Relaxed structures from a DFT study of C on N's site next to Li on Al's site in AlN (P63mc)

They can include metastable forms, forms that only their symmetry keeps from distorting, and reference structures, such as a clean host or a free molecule. Many lattices were held, and may come from another functional. Learned potentials proposed many of the starting structures, and made any amorphous part.

A supercell with the defect (79 Al, 1 C, 1 Li and 79 N atoms, charge -1), relaxed in r2SCAN:
160
Lattice="-12.4285 0 0 6.2142 -5.3817 9.9579 -1.5536 13.4542 0" pbc="T T T"
Al -12.43 1.796 0.009
Al -9.32 1.796 0.011
Al -6.215 1.795 0.002
Al -3.107 1.796 -0.001
Al -10.875 4.472 0.047
Al -7.771 4.486 0.011
Al -4.66 4.485 0.004
Al -1.55 4.487 0.009
Al -12.439 7.183 0.046
Al -9.311 7.183 0.046
Al -6.215 7.171 0.008
Al -3.105 7.172 0.008
Al -10.875 9.863 0.009
Al -7.769 9.866 0.007
Al -1.551 9.867 0.007
Al -12.428 12.559 0.004
Al -9.32 12.557 0.002
N -10.876 -0.895 1.901
N -7.761 -0.901 1.9
N -4.655 -0.89 1.894
N -1.565 -0.897 1.894
N -9.304 1.767 1.903
N -6.21 1.79 1.9
N -3.111 1.794 1.898
N -0.018 1.767 1.902
N -10.875 4.347 1.896
N -7.76 4.478 1.906
N -4.661 4.478 1.903
N -1.561 4.479 1.905
N -9.207 7.244 1.896
N -6.193 7.172 1.9
N -3.129 7.173 1.901
N -0.115 7.245 1.896
N -10.875 9.877 1.905
N -7.752 9.893 1.9
N -4.662 9.868 1.896
N -1.568 9.895 1.9
Li -10.875 6.277 2.144
Al -10.875 0.902 2.487
Al -7.76 0.889 2.492
Al -4.658 0.899 2.49
Al -1.563 0.891 2.49
Al -9.327 3.58 2.489
Al -6.215 3.586 2.493
Al -3.106 3.588 2.493
Al 0.006 3.58 2.488
Al -7.77 6.286 2.487
Al -4.661 6.275 2.491
Al -1.552 6.287 2.487
Al -9.313 8.968 2.486
Al -6.217 8.965 2.483
Al -3.105 8.967 2.483
Al -0.008 8.97 2.486
Al -10.874 11.661 2.49
Al -7.759 11.667 2.49
Al -4.664 11.658 2.487
Al -1.56 11.672 2.488
N -9.319 -1.788 4.392
N -6.2 -1.778 4.391
N -3.112 -1.792 4.389
N -0.011 -1.775 4.39
N -7.753 0.883 4.393
N -4.658 0.9 4.389
N -1.57 0.887 4.391
N 1.554 0.89 4.392
N -9.293 3.54 4.393
N -0.028 3.54 4.393
N -6.21 3.582 4.394
N -3.11 3.584 4.394
N -7.718 6.276 4.393
N -4.661 6.274 4.393
N -1.603 6.277 4.392
N -9.295 9.019 4.392
N -6.208 8.973 4.39
N -3.113 8.976 4.39
N -0.026 9.02 4.392
C 1.553 6.278 4.631
Al -7.762 -0.903 4.981
Al -4.656 -0.886 4.987
Al -1.564 -0.896 4.983
Al 1.553 -0.9 4.978
Al -9.308 1.767 4.979
Al -6.21 1.791 4.986
Al -3.111 1.796 4.987
Al -0.013 1.768 4.979
Al 1.554 4.375 4.952
Al -7.769 4.483 4.975
Al -4.661 4.483 4.981
Al -1.552 4.485 4.974
Al -9.23 7.23 4.951
Al -6.195 7.178 4.98
Al -3.127 7.179 4.979
Al -0.091 7.231 4.951
Al -7.75 9.89 4.979
Al -4.662 9.871 4.979
Al -1.57 9.891 4.977
Al 1.554 9.866 4.973
N -6.207 -3.582 6.88
N -3.108 -3.585 6.879
N -0.006 -3.582 6.88
N 3.107 -3.585 6.877
N -7.765 -0.901 6.879
N -4.659 -0.891 6.886
N -1.557 -0.898 6.88
N 1.552 -0.9 6.879
N -6.21 1.79 6.885
N -3.111 1.792 6.885
N -0.003 1.784 6.88
N 3.11 1.783 6.88
N -7.766 4.482 6.878
N -4.661 4.485 6.879
N -1.556 4.482 6.877
N 1.553 4.469 6.879
N -9.311 7.182 6.878
N -6.21 7.179 6.882
N -3.113 7.179 6.881
N -0.011 7.183 6.878
Al 1.553 6.277 7.447
Al -6.21 -1.79 7.478
Al -3.109 -1.792 7.478
Al -0.004 -1.79 7.474
Al 3.108 -1.792 7.47
Al -7.763 0.892 7.477
Al -4.66 0.898 7.505
Al -1.559 0.894 7.478
Al 1.553 0.893 7.472
Al -6.212 3.585 7.474
Al -3.109 3.586 7.474
Al -0.009 3.579 7.467
Al 3.117 3.579 7.468
Al -7.76 6.273 7.466
Al -4.661 6.277 7.474
Al -1.562 6.273 7.466
Al -6.213 8.972 7.474
Al -3.11 8.972 7.472
Al -0.001 8.98 7.464
Al 3.109 8.98 7.465
N -4.66 -4.483 9.372
N -1.552 -4.485 9.368
N 1.553 -4.482 9.364
N 4.659 -4.484 9.363
N -6.219 -1.796 9.366
N -3.102 -1.797 9.367
N 0.001 -1.793 9.371
N 3.106 -1.793 9.368
N -4.66 0.897 9.406
N -1.55 0.893 9.366
N 1.554 0.895 9.367
N 4.658 0.893 9.365
N -6.214 3.595 9.364
N -3.107 3.595 9.364
N -0.001 3.586 9.366
N 3.109 3.587 9.367
N -7.768 6.282 9.365
N -4.66 6.281 9.371
N -1.553 6.281 9.364
N 1.553 6.278 9.353
Al 1.553 4.483 9.955
Al 0.001 7.176 9.952
Al 3.105 7.176 9.953
